DFT results

Q: What does HISS give for H interstitial in low-density amorphous InGaZnO4 (5.24 g/cm³) (remark: a learned potential made the glass; not checked against measurements; in r2SCAN it would probably ionise first at some sites; a larger cell would probably lower r2SCAN's barrier at some sites)?
A: The standard deviation over sites of the lowest single-hop barrier (charge -1, from H on metal to a hydroxyl) is 0.49 eV.